First-principles data

cubic BAs (F-43m), Ge migration by the interstitial mechanism, path: the lowest for long-range travel, charge 0 by DFT-PBEsol (remark: not checked against measurements) → minimum eigenvalue of ΔP_ij = P_ij(saddle) − ⟨P_ij(ground state)⟩, averaged over orientations, P being the elastic dipole tensor (positive for expansion) -10.9 eV, middle eigenvalue of ΔP = P_saddle − ⟨P_ground state⟩, with ⟨ ⟩ the average over orientations (positive for lattice expansion) -2.8 eV, max. principal value of the migration dipole tensor, transition state minus orientational average of the ground state (> 0 for expansion) 6.3 eV
theta-Al₂O₃, v_{Al}-mediated Zn_{Al} diffusion, path: the lowest for long-range travel along one line, charge -4 by DFT-HSE06 (remark: the pair may not be bound; a rival form or path lies close; not checked against measurements) → minimum eigenvalue of ΔP_ij = P_ij(saddle) − ⟨P_ij(ground state)⟩, averaged over orientations, P being the elastic dipole tensor (positive for expansion) 7.2 eV, middle eigenvalue of ΔP = P_saddle − ⟨P_ground state⟩, with ⟨ ⟩ the average over orientations (positive for lattice expansion) 13.0 eV, max. principal value of the migration dipole tensor, transition state minus orientational average of the ground state (> 0 for expansion) 29.0 eV